First-principles data

At the DFT-PBEsol level, LiTaO3 (R-3c) shows a crystallographic density Dx of 7.368 g cm⁻³, a mean nearest-neighbour (NN) spacing of 1.973 Å, a lattice parameter a of 5.190 Å, a c lattice constant of 13.68 Å and a mean interatomic distance between lithium and its 3 nearest neighbouring atoms of 1.971 Å. In experiments on it, a = 5.22, c = 13.763 Å (trigonal). In experiments on LiTaO3 (trigonal, R3c), the density is 7.45 g/cm³ (single crystal, 298 K).